F6FeMn (C2/c) | r²SCAN+U | ρ_calc 3.70 g/cm^3